DFT results

## (110) face of bare molybdenum, ordered monolayer of the amine C12H27N (R-NH2 → RNH2*, R = dodecyl)
rev-vdW-DF2 results
remark: not checked against measurements; a small difference, which magnifies errors
reaction energy per added molecule (on going from 3.58 to 4.09 per nm², negative if favourable): -1.4 eV
reaction energy per added molecule (on going from 4.09 to 4.77 per nm², negative if favourable): -1.7 eV